## tetragonal YKFr2Cl6 (No. 87)
DD-r2SCANH with spin-orbit coupling results
theoretical band gap: 8.44 eV

## orthorhombic MoMgTeO6 (No. 18)
HSE results
theoretical band gap: 4.25 eV